| compound | symmetry | system | method | remark | result |
|---|---|---|---|---|---|
| rhombohedral Na4CdAs2 | R-3m, no. 166 | biaxially strained by -1.2% in the (0001) plane | DFT (r2SCAN) | - | reciprocal of the direction-averaged inverse hole effective mass 0.702 mₑ; strain energy E_s 1.407 meV/atom; average in-plane stress (tensile positive) -0.672 GPa |
| monoclinic Fe2NiPdTe8 | C2/m, no. 12 | - | DFT-PBEsol | - | electronic density of states near the Fermi level (within about 0.4 eV) 0.722 states/eV per atom; spin polarisation near the Fermi level -25.67 %; largest single-site spin moment (m_max) 0.625 μB |
| monoclinic PdNb2S6 | C2/m, no. 12 | - | BEEF-vdW | - | electronic density of states near the Fermi level (within about 0.2 eV) 0.162 states/eV per atom |
| tetragonal ordered In4.5Ga0.5Pb | P4/mmm, no. 123 | biaxially strained by +1% in the (010) plane | BEEF-vdW | doubtful | strain energy E_s 1.270 meV/atom |